Calculated properties

[PBE0-D3(BJ)/SMD//B3LYP-D4] the aqueous cleavage of the Si-N bond of Si(NH2)2(OH)-NHSiH3 (a cluster model of silicon nitride) by HF, 6 further explicit waters, etchant at 1 mol/L, associative path (remark: this method missed its lab check; in ωB97M-V/SMD it lies below a neighboring minimum, so is no barrier from that side): Gibbs energy of the sixth transition state relative to the separated reactants (H transfer, 25 °C) = -30.6 kJ/mol